sapphire (aluminum(III) oxide), complex formed by calcium incorporated on the aluminum sublattice and zinc incorporated on the aluminum sublattice, charge -1, spin 1/2, about C1 symmetry, nucleus: Ca with 6 O at 2.08 to 2.34 Å, part of the defect, 4.11 Å from the atom with the most spin; HSE; calcium-43 NQCC -4.71 MHz; asymmetry parameter η 0.35; Voronoi spin population of the atom 0.014 electrons; atomic s spin population ρ_s (PAW sphere) 0.003 electrons; N_p↑ − N_p↓ in the atom's PAW sphere 0.006 electrons; d-orbital spin population in the atom's PAW sphere 0.008 electrons